## Ti2N2O (Cmc21)
DFT-PBEsol results
bulk modulus B_0: 102 GPa

## InGa3Al4P6As2 (Cm)
GFN1-xTB (tight binding) results
bulk modulus B_0: 69 GPa

## Co4PdPtNi8 (P2/m, no. 10)
MACE-MPA-0 (machine-learned potential) results
bulk modulus B_0: 205 GPa

## In5GaAl2P8 (Amm2, no. 38)
PET-OMat-S (machine-learned potential) results
bulk modulus B_0: 66 GPa